Computed values

Mg2Ge3O8 [P4_332]
functional: HSE06
computed Eg (direct): 5.45 eV
computed band gap with SOC: 5.40 eV
volumetric mass density: 4.68 g cm⁻³
energy relative to competing phases: 37 meV per atom

GaAl4Sb5 [R3m]
functional: HSE06
computed Eg (direct): 1.37 eV
experiment: Al0.8Ga0.2Sb (alloy, F-43m): band gap 1.49 eV (300 K, cast ingot, p-type 8.6e17 to 2.8e18 cm-3, optical)